Computed values

Compound & Symmetry & Theory & Result \\
\hline
Mg$_2$AgSn & P2$_1$/m, no. 11 & DFT-r2SCAN & average Bader volume of Mg 7.4 Å3; average Bader volume of Ag 32.5 Å3; average Bader volume of Sn 37.8 Å3 \\
BaB$_2$S$_4$ & P2$_1$/c, no. 14 & DFT-r2SCAN & valence-band hole effective mass at an angle of 2° to c 0.70 m0; hole effective mass at 2° from the normal to the bc plane 5.1 m0; hole eff. mass (b direction) 19 m0 \\
silver arsenide & I4/mmm, no. 139 & DFT-r2SCAN & average interband dielectric loss factor ε″ over the 800–2500 nm band 35 \\
Sc$_6$Sb$_5$As & C2/m, no. 12 & DFT-r2SCAN & bare Drude plasma energy 2.64 eV; lowest plasmon energy 15.86 eV; solar absorptivity of the opaque material 56 %; luminous transmittance of a 10 nm thick film 29 %; bandwidth of hyperbolic dispersion 0.00 eV; average interband dielectric loss factor ε″ over the 800–2500 nm band 11 \\